Calculated properties

At the LDA level, cubic ZrO$_{2}$ (No. 225) shows an electron effective mass of 0.71 mₑ.

At the revPBE+U+D4 level, trigonal Mg$_{2}$ZnO$_{3}$ (No. 164) shows an electron effective mass of 0.35 mₑ.

At the PBE level, orthorhombic In$_{2}$AlP$_{2}$As (No. 44) (at the lattice parameters of In$_{2}$GaP$_{2}$As) shows an electron effective mass of 0.07 mₑ.

According to LDA, Ge3Si5 (Cm) has an electron effective mass of 0.26 mₑ.